{"compound": "GaN(0001) with Cl at three quarters of a monolayer relative to the top Ga layer", "system": "top Ga atom (originally bonded to 3 N and 2 Cl) carrying 2 H (the surface has 2 Cl fewer), surface unit cell of 1.05 nm²", "method": "r2SCAN+rVV10", "remark": "a state may be metastable; the polar slab has an unscreened field", "atomic charge of Ga from Bader analysis [e]": 1.39, "total ligand charge from Bader analysis [e]": -0.70, "displacement of the Ga atom toward the vacuum [Å]": 2.73, "minimum bond length of the Ga atom to the surface [Å]": 2.30, "number of surface atoms still bonded to the Ga atom": 2}